Simulation summary

crystal  system  theory  remark  result
OH-terminated amorphous SiO2 (4.1 OH nm⁻²)  reaction O-H* + Hf(NO3)4 → O-Hf(NO3)3* + HNO3, 1.45 nm² supercell, gas pressure 10 Pa  transition-state theory on rev-vdW-DF2//r2SCAN+rVV10  this method missed its lab check on sticking probabilities; one patch of a glass that a learned potential made; the slab has a lower form  activation energy of the reaction from the adsorbed state, from the local Arrhenius slope at 250 °C 1.10 eV; log k (base 10, k in s⁻¹) for the surface reaction from the adsorbed state at 250 °C 4.0; log10 of the backward rate constant (s⁻¹) at 250 °C 8.0; base-10 logarithm of the reactive sticking coefficient, 250 °C -5.0
β-Si3N4(0001) with 6.0 OH and 6.0 NH per nm², carrying the product of O-H* + Ru(tmm)(CO)3 → O-Ru(CO)3(tmm·H)*  reaction Ru(CO)3(tmm·H)* + H2 → Ru(CO)2(tmm·H)(H2)* + CO, 1.50 nm² supercell, gas pressure 10 Pa  transition-state theory on HSE06-D3(BJ)//r2SCAN+rVV10  not checked against measurements; a lower path may exist; the ligand could probably leave far faster unaided; the slab has a lower form  activation energy of the reaction from the adsorbed state, from the local Arrhenius slope at 250 °C 1.05 eV; log k (base 10, k in s⁻¹) for the surface reaction from the adsorbed state at 250 °C 3.4; log10 of the backward rate constant (s⁻¹) at 250 °C 10.0; base-10 logarithm of the reactive sticking coefficient, 250 °C -9.4
bare W(110)  reaction HfCp(NMe2)3 → C11H22HfN3* + H* (by C-H scission; HfCp(NMe2)3 = (cyclopentadienyl)tris(dimethylamido)hafnium) at a full inhibitor layer of diethyl sulfide (bound by Et2S → C2H5S* + C2H5*; 2.7 per nm²), 1.48 nm² cell, gas at 10 Pa  transition-state theory on r2SCAN+rVV10  not checked against measurements; the inhibitors move aside, over an unknown barrier; with estimated vibrations  activation energy of the reaction from the adsorbed state, from the local Arrhenius slope at 250 °C 1.37 eV; log10 of the prefactor of the reaction from the adsorbed state in s⁻¹ at 250 °C 8.2; log k (base 10, k in s⁻¹) for the surface reaction from the adsorbed state at 250 °C -5.0; log10 of the backward rate constant (s⁻¹) at 250 °C 9.5; base-10 logarithm of the reactive sticking coefficient, 250 °C -17.6
monoclinic ZrO2(-111), hydroxylated (4.5 bridging OH per nm²)  reaction O-H* + Ru(EtCp)2 → O-Ru(EtCp)* + EtCpH (Ru(EtCp)2 = bis(ethylcyclopentadienyl)ruthenium) at a full inhibitor layer of 3-hexyne (bound by hexyne + H* → C6H11*; 3.0 per nm²), 1.33 nm² supercell, gas pressure 10 Pa  transition-state theory on optB88-vdW//r2SCAN+rVV10  not checked against measurements; from a constrained structure, not a true saddle; with estimated vibrations  activation energy of the reaction from the adsorbed state, from the local Arrhenius slope at 250 °C 5.46 eV; log k (base 10, k in s⁻¹) for the surface reaction from the adsorbed state at 250 °C -40.1; base-10 logarithm of the reactive sticking coefficient, 250 °C -50.7
OH-terminated amorphous HfO2 (6.7 OH nm⁻²)  reaction O-H* + HfCl4 → O-HfCl3* + HCl at a full inhibitor layer of acetic acid (bound by AcOH + OH* → C2H3O2* + H2O; 6.7 per nm²), less one molecule per cell,, 1.19 nm² supercell, gas pressure 10 Pa  transition-state theory on optB88-vdW//r2SCAN+rVV10  not checked against measurements; from a constrained structure, not a true saddle; one patch of a glass that a learned potential made; with estimated vibrations  activation energy of the reaction from the adsorbed state, from the local Arrhenius slope at 250 °C 1.69 eV; log k (base 10, k in s⁻¹) for the surface reaction from the adsorbed state at 250 °C -3.1; base-10 logarithm of the reactive sticking coefficient, 250 °C -5.5
OH-terminated amorphous Al2O3 (7.2 OH nm⁻²)  reaction O-H* + MoO2Cl2 → O-MoO2Cl* + HCl at a full inhibitor layer of chlorotrimethylsilane (bound by SiMe3Cl + H* → SiC3H9* + HCl; 2.7 per nm²), less one molecule per cell,, 1.11 nm² supercell, gas pressure 10 Pa  transition-state theory on optB88-vdW//r2SCAN+rVV10  not checked against measurements; one patch of a glass that a learned potential made; the slab has a lower form; with estimated vibrations  activation energy of the reaction from the adsorbed state, from the local Arrhenius slope at 400 °C 1.09 eV; log k (base 10, k in s⁻¹) for the surface reaction from the adsorbed state at 400 °C 5.1; log10 of the backward rate constant (s⁻¹) at 400 °C 8.0; −k_B d ln k_des/d(1/T) of the gaseous product at 400 °C 0.39 eV; log10 of the desorption rate constant of the gaseous product in s⁻¹ at 400 °C 12.7; base-10 logarithm of the reactive sticking coefficient, 400 °C -4.2
clean Mo(110) surface  reaction Mo(C6H6)2 → C12H11Mo* + H* (by C-H scission) at a full inhibitor layer of acetic acid (bound by AcOH → C2H3O* + O* + ½ H2; 3.9 per nm²), 1.54 nm² supercell, gas pressure 10 Pa  transition-state theory on r2SCAN+rVV10  not checked against measurements; the top may be a constrained point on the way into the layer; with estimated vibrations  activation energy of the reaction from the adsorbed state, from the local Arrhenius slope at 250 °C 2.15 eV; log10 of the prefactor of the reaction from the adsorbed state in s⁻¹ at 250 °C 11.8; log k (base 10, k in s⁻¹) for the surface reaction from the adsorbed state at 250 °C -9.0; log10 of the backward rate constant (s⁻¹) at 250 °C 7.4
bare TiN(100)  reaction Mo(cht)(CO)3 → Mo(cht)(CO)2* + CO* (Mo(cht)(CO)3 = tricarbonyl(cycloheptatriene)molybdenum), 1.16 nm² cell, gas at 10 Pa  transition-state theory on r2SCAN+rVV10  this method missed its lab check on sticking probabilities; the adsorbed molecule has a nearly broken bond  activation energy of the reaction from the adsorbed state, from the local Arrhenius slope at 250 °C 1.25 eV; log10 of the prefactor of the reaction from the adsorbed state in s⁻¹ at 250 °C 12.3; log k (base 10, k in s⁻¹) for the surface reaction from the adsorbed state at 250 °C 0.3; log10 of forward reaction events per site per second at 250 °C, disregarding the reverse reaction 0.3
clean Cu(111) surface  reaction AlEt3 → C6H14Al* + H* (by C-H scission; AlEt3 = triethylaluminium), 0.88 nm² supercell, gas pressure 10 Pa  transition-state theory on optB88-vdW//r2SCAN+rVV10  r2SCAN+rVV10 missed its lab check on sticking probabilities; crowded by its periodic images  activation energy of the reaction from the adsorbed state, from the local Arrhenius slope at 250 °C 0.79 eV; log k (base 10, k in s⁻¹) for the surface reaction from the adsorbed state at 250 °C 5.7; log10 of the backward rate constant (s⁻¹) at 250 °C 9.1; base-10 logarithm of the reactive sticking coefficient, 250 °C -2.5
bare Ru(0001)  reaction [C4H9S]* + AlMe3 → Me* + [C4H9S]AlMe2 (AlMe3 = trimethylaluminium) at a full inhibitor layer of butanethiol (bound by BuSH → C4H9S* + ½ H2; 5.7 per nm²), 1.57 nm² cell, gas at 10 Pa  transition-state theory on rev-vdW-DF2//r2SCAN+rVV10  not checked against measurements; from a constrained structure, not a true saddle; the top may be a constrained point on the way into the layer; with estimated vibrations  activation energy of the reaction from the adsorbed state, from the local Arrhenius slope at 250 °C 2.15 eV; log k (base 10, k in s⁻¹) for the surface reaction from the adsorbed state at 250 °C -8.7; log10 of the backward rate constant (s⁻¹) at 250 °C 8.2; base-10 logarithm of the reactive sticking coefficient, 250 °C -22.2
W native oxide, modeled as a-WO3 with 4.1 OH/nm²  reaction O-H* + MoO2Cl2 → O-MoO2Cl* + HCl at a full inhibitor layer of acetic acid (bound by AcOH + OH* → C2H3O2* + H2O; 3.4 per nm²), less one molecule per cell,, 1.46 nm² supercell, gas pressure 10 Pa  transition-state theory on optB88-vdW//r2SCAN+rVV10  not checked against measurements; one patch of a glass that a learned potential made; with estimated vibrations  activation energy of the reaction from the adsorbed state, from the local Arrhenius slope at 400 °C 0.87 eV; log k (base 10, k in s⁻¹) for the surface reaction from the adsorbed state at 400 °C 6.7; log10 of the backward rate constant (s⁻¹) at 400 °C 10.8; base-10 logarithm of the reactive sticking coefficient, 400 °C -4.8